Computed values

transition-state theory on HSE06-D3(BJ)//r2SCAN+rVV10 gives the reaction Ru(chd)(CO)3 → RuC9H8O3(NH2)* (in which the surface's Si-N bond parts, with what it took from the surface in brackets; Ru(chd)(CO)3 = tricarbonyl(1,3-cyclohexadiene)ruthenium) on NH2/NH-terminated amorphous Si3N4 (4.3 NH2/nm², 4.3 NH/nm²) (A = 1.16 nm², P = 10 Pa) (remark: r2SCAN+rVV10 missed its lab check on sticking probabilities; its edge-sharing tetrahedra may be unusually reactive; one patch of a glass that a learned potential made; the product can fall back, so it assumes a further step that takes 1 s; the slab has a lower form; with estimated vibrations) a log10 of the net turnover frequency in s⁻¹ at 150 °C, neglecting competing reactions of -13.4, a log10 of the net turnover frequency in s⁻¹ at 250 °C, neglecting competing reactions of -11.4, a log10 of the net turnover frequency in s⁻¹ at 350 °C, neglecting competing reactions of -10.5 and a log10 of the net turnover frequency in s⁻¹ at 450 °C, neglecting competing reactions of -11.1.

transition-state theory on HSE06-D3(BJ)//r2SCAN+rVV10 gives the reaction O-H* + Ru(EtCp)2 → O-Ru(EtCp)* + EtCpH (Ru(EtCp)2 = bis(ethylcyclopentadienyl)ruthenium) at a full inhibitor layer of pivalic acid (bound by tBuCOOH + OH* → C5H9O2* + H2O; 2.8 per nm²) on amorphous SiO2 with 4.1 OH/nm² (A = 1.45 nm², P = 10 Pa) (remark: not checked against measurements; one patch of a glass that a learned potential made; the slab has a lower form; with estimated vibrations) a log10 of the net turnover frequency in s⁻¹ at 150 °C, neglecting competing reactions of -38.8, a log10 of the net turnover frequency in s⁻¹ at 250 °C, neglecting competing reactions of -32.0 and a log10 of the net turnover frequency in s⁻¹ at 350 °C, neglecting competing reactions of -27.4.

transition-state theory on rev-vdW-DF2//r2SCAN+rVV10 predicts that the reaction Ru(EtCp)2 → C14H17Ru* + H* (by C-H scission; Ru(EtCp)2 = bis(ethylcyclopentadienyl)ruthenium) at a full inhibitor layer of methanethiol (bound by MeSH → CH3S* + ½ H2; 6.3 per nm²), less one molecule per cell, on bare (0001) face of ruthenium (A = 1.57 nm², P = 10 Pa) (remark: not checked against measurements; assumes that the H is carried off; with estimated vibrations) has a log10 of the net turnover frequency in s⁻¹ at 150 °C, neglecting competing reactions of -6.4, a log10 of the net turnover frequency in s⁻¹ at 250 °C, neglecting competing reactions of -5.5 and a log10 of the net turnover frequency in s⁻¹ at 350 °C, neglecting competing reactions of -4.8.